Task: estimate the HSE06 hybrid DFT result for rhombohedral Fe2Sb3 [#167].
Answer: total magnetic moment per atom 1.05 μB/atom

Q: What does r2SCAN meta-GGA give for monoclinic Co2CuPtPd2Si6 [#6]?
A: The crystallographic density Dx is 7.308 g cm⁻³, the mean nearest-neighbour distance is 2.291 Å, the a-axis lattice constant is 6.032 Å, the b-axis length is 3.586 Å, the c is 8.186 Å and the β angle of the conventional unit cell is 103.5 degrees.

Task: estimate the r2SCAN meta-GGA result for cubic AlRuO3 [#221].
Answer: atomic volume 11.5 Å³ per atom

Task: estimate the HISS result for monoclinic W2Mo2NbCrC6 [#8] (-3.6% (001) biaxial strain).
Answer: atomic volume 9.5 Å³ per atom

Q: What does PET-OMAD-S (machine-learned potential) give for trigonal V3WTi2C6 [#164]?
A: The formation enthalpy is -0.57 eV atom⁻¹.

Q: What does r2SCAN meta-GGA give for monoclinic SrVF6 [#12] (fixed SrMoF6 cell)?
A: The calculated VBM–CBM gap is 0.85 eV.

Task: estimate the DFT (PBEsol) result for tetragonal Zn5CrNi2O8 [#123].
Answer: total magnetic moment per atom 0.41 μB/atom

Q: What does DFT (PBEsol) give for monoclinic Cd2Sn2SiO8 [#12] (remark: doubtful)?
A: The hole effective mass mh* harmonically averaged over directions is 1.468 m_0.

Task: estimate the DFT-LDA result for monoclinic NiAgSn2 [#11] (remark: doubtful: it includes the strain energy of another functional's geometry).
Answer: formation enthalpy -0.07 eV atom⁻¹

Task: estimate the rev-vdW-DF2 result for rhombohedral Ge5Te6 [#166] (+1% (0001) biaxial strain).
Answer: density of states within about 0.4 eV of the Fermi energy 0.524 states/eV per atom, ΔE vs. the undeformed cell 1.197 meV per atom and average of the two in-plane principal stresses (tension taken as positive) 0.552 GPa

Task: estimate the DSH result for MgSiO3 [Pbca].
Answer: calculated Eg^dir 8.794 eV
Experiment gives MgSiO3 (Pbca) a band gap of 8.8 eV (enstatite, 300 K, normal-incidence specular reflectance).

Task: estimate the r2SCAN meta-GGA result for trigonal ordered PbHgS1.75Se0.25 [#156].
Answer: crystallographic density Dx 6.500 g cm⁻³, mean nearest-neighbour distance 2.666 Å, a-axis lattice constant 4.256 Å, c 31.50 Å and average distance from the Hg site to its 4 nearest neighbors 2.599 Å

Q: What does RPA@r2SCAN give for monoclinic AlAsS2 [#13] (remark: doubtful: it includes the strain energy of another functional's geometry)?
A: The formation enthalpy is -0.74 eV atom⁻¹.

Q: What does MACE-MPA-0 (machine-learned potential) give for trigonal Fe7GaAl4 [#164]?
A: The Voigt–Reuss–Hill shear modulus is 77.14 GPa, the E_VRH is 197.2 GPa, the elastic constant C11 is 279.0 GPa, the elastic constant C12 is 96.42 GPa, the elastic constant C13 is 71.28 GPa and the elastic constant C33 is 298.2 GPa.

Q: What does DFT-LDA give for trigonal ordered Hf0.5Zr0.5S0.25Se1.75 [#156]?
A: The calculated VBM–CBM gap is 0.23 eV.

Task: estimate the r2SCAN meta-GGA result for rhombohedral ordered Cd0.25Hg0.75Se [#160].
Answer: K0 50 GPa

Task: estimate the HSE06 hybrid DFT result for tetragonal ScPt2Ga [#123].
Answer: calculated VBM–CBM gap 0.00 eV

Q: What does HSE06+D3(BJ) give for triclinic C18H10Se4 [#2]?
A: The CBM effective mass is 0.61 m_0.

Task: estimate the HSE06 hybrid DFT result for monoclinic InBNP [#12].
Answer: calculated Eg^dir 2.250 eV and hole effective mass mh* harmonically averaged over directions 0.427 m_0

Q: What does r2SCAN meta-GGA give for CaMg2CdTe3Se [Cmcm]?
A: The atomic volume is 27.1 Å³ per atom.

Task: estimate the r2SCAN meta-GGA result for cubic ordered Rb0.5Na0.5CuH2 [#216].
Answer: CBM effective mass 0.52 m_0

Q: What does DFT (PBEsol) give for monoclinic Hf4FeCuP2 [#6] (under uniaxial strain of +2% in the [001] direction)?
A: The density of states within about 0.2 eV of the Fermi energy is 0.622 states/eV per atom, the ΔE vs. the undeformed cell is 3.163 meV per atom and the uniaxial stress σ (positive in tension) is 3.564 GPa.

Task: estimate the AM05 result for ScBiO3 [Cc] (at 5 GPa).
Answer: calculated Eg^dir 2.682 eV

Q: What does SOGGA11-X give for trigonal Cd6S2SeTe3 [#156] (under uniaxial strain of -1% in the [0001] direction)?
A: The calculated VBM–CBM gap is 2.55 eV.

Q: What does OFR2 give for tetragonal W5Si3 [#140] (under 3 GPa)?
A: The calculated VBM–CBM gap is 0.00 eV.
Experiment gives W5Si3 (I4/mcm) at ambient pressure a band gap of 0 eV (a metal, no gap).

Task: estimate the r2SCAN meta-GGA result for monoclinic YZrFeGe2 [#12].
Answer: crystallographic density Dx 6.967 g cm⁻³, mean nearest-neighbour distance 2.543 Å, a-axis lattice constant 10.27 Å, b-axis length 4.088 Å, c 9.964 Å and β angle of the conventional unit cell 119.7 degrees

Q: What does DFT (PBEsol) give for tetragonal Rb2ZnGeSe4 [#132]?
A: The energy difference ΔE with respect to the I-42m ordered configuration is 113.4 meV per atom.

Task: estimate the DFT (PBEsol) result for WNbRu4Co2 [Pmm2].
Answer: atomic volume 13.2 Å³ per atom

Q: What does PET-OMat-S+D3(BJ) (machine-learned potential) give for rhombohedral Ga3In4As4Sb3 [#160] (under 4 GPa)?
A: The atomic volume is 26.8 Å³ per atom.

Q: What does HSE06+BSE give for monoclinic TlSbF4 [#5]?
A: The binding energy E_bind of the lowest momentum-direct exciton is 1.018 eV, the optical gap (lowest bright exciton) is 4.124 eV and the n(589 nm) with excitonic effects is 1.990.

Task: estimate the DFT (PBEsol) result for tetragonal ordered Ga0.6Al0.4P0.4Sb0.6 [#119].
Answer: formation enthalpy -0.20 eV atom⁻¹

Q: What does DFT (PBEsol) give for monoclinic ScZr5 [#8] (remark: without LO-TO splitting)?
A: The maximum zone-center phonon frequency (no LO-TO splitting) is 215 cm⁻¹.